Simulation summary

Within AMSET (on r²SCAN's bands), AgMgZnInTe4 [I-4] (light: sun, lifetime: 1, gap: HSE06, bands: semilocal) is found to have a mobility of electrons in the cell of 456.6 cm²/(V s) and a mobility of holes in the cell of 57.0 cm²/(V s).
LaHfFe2 [P2/m] was studied in r2SCAN, where its largest atomic moment equals 2.58 μB and its size of the spin polarisation at Fermi level equals 4 %.
triclinic RbNbO3 was studied in HSE06, where its calculated least direct gap equals 5.07 eV.
Within r²SCAN+U+rVV10, FeIn2GaO6 [Pmma] is found to have a bulk modulus of 197 GPa.
Within r2SCAN, anhydrite (CaSO4) [Cmcm] is found to have a magnetic moment of 0.00 μB/atom.
CaAg2WS4 [P-1] was studied in r2SCAN, where its density equals 5.67 g/cm³, its energy above competing phases equals 44 meV/atom and its cohesive energy equals 4.41 eV/atom.
Within r2SCAN, Ba2YNbO6 [Fm-3m] is found to have a magnetic moment of 0.00 μB/atom.
Co3RhSi2 [P4/mmm] was studied in r2SCAN, where its formation energy equals -0.30 eV/atom.
Y10TiB16O3 [P-3m1] was studied in r2SCAN, where its volume equals 12.1 Å³/atom.
Within r²SCAN+rVV10, TlNi2Te3 [P-3m1] is found to have a bulk modulus of 39 GPa.
Cr2SiO4 [Fddd] was studied in r2SCAN, where its largest atomic moment equals 2.88 μB, its magnetisation equals 0.00 T and its lead of parallel spins over the best other order equals -220 meV per magnetic atom.
BaTcO3 [Pm-3m] (double counting: following, bands: r2scan, kelvin: 600) was studied in r²SCAN+DMFT at 600 K, paramagnetic, where its lasting local moment by DMFT equals 2.49 μB and its instantaneous local moment by DMFT equals 2.74 μB.